First-principles data

* Mg₅ZnCdSe₇ (space group Imm2): MS2 (remark: doubtful: it includes the strain energy of another functional's geometry) mixing energy relative to Mg₅Zn₂Se₇ and Mg₅Cd₂Se₇ in the Immm structure -0.433 meV/atom